Calculated properties

1. SnPtSSe3 in Cm, sheet, 1 layer: r2SCAN+D3(BJ) (remark: doubtful) CBM depth below vacuum 4.83 eV
2. ordered PbSe0.5Te0.5(010) surface in C2/m, 4.4 Å thick film: r2SCAN meta-GGA CBM depth below vacuum 3.30 eV
3. Cd5ZnO6 in C2/m, (010) surface, 14.7 Å film: HISS CBM depth below vacuum 4.05 eV
4. PtHfSe3Te in Cm, ultrathin sheet, 2-layer slab: HISS (remark: doubtful) CBM depth below vacuum 4.55 eV
5. Cs2PtF6 (cesium platinum fluoride) in P-3m1, (11-20) slab, 9.3 Å thick film: HSE06 hybrid DFT CBM depth below vacuum 3.16 eV
6. CaBiS2Br in C2/m, (010) surface, 8.0 Å film: HSE06 hybrid DFT CBM depth below vacuum 3.29 eV
7. BaPbHgO2Br2 in Cm, (010) surface, 6.2 Å film: HISS+SOC CBM depth below vacuum 2.42 eV
8. LaSrAsS(11-20) surface in R3m, 4.3 Å thick film: r2SCAN meta-GGA CBM depth below vacuum 2.05 eV
9. SrCuAs (strontium copper arsenide) in P-6m2, (11-20) slab, 10.4 Å thick film: GGA-PBEsol CBM depth below vacuum 2.82 eV
10. α-UNa2O4(100) surface, 14.2 Å thick film: r2SCAN meta-GGA CBM depth below vacuum 4.11 eV
11. In3SbTe2(10-10) surface in P-3m1, 7.5 Å thick film: GGA-PBEsol CBM depth below vacuum 3.99 eV
12. Sb6S4Te5, neutral antisite Te on the S sublattice (TeS) (site 1 of 4) in a sheet, supercell size: 30 atoms: HSE06 hybrid DFT (remark: doubtful) CBM depth below vacuum 4.02 eV
13. Pr2Be2GeO7(100) surface in P-421m, 3.8 Å thick film: GGA-PBEsol (remark: not the ground state) CBM depth below vacuum 3.06 eV
14. ordered InGa0.5Al0.5S3(110) surface in C2/c, 8.3 Å thick film: HSE03 CBM depth below vacuum 4.15 eV
15. AlCaSiH(11-20) surface in P3m1, 4.1 Å thick film: DFT-LDA CBM depth below vacuum 3.72 eV
16. VSe2H in R3m, ultrathin sheet, 5-layer slab: r2SCAN+D3(BJ) (remark: doubtful) CBM depth below vacuum 4.49 eV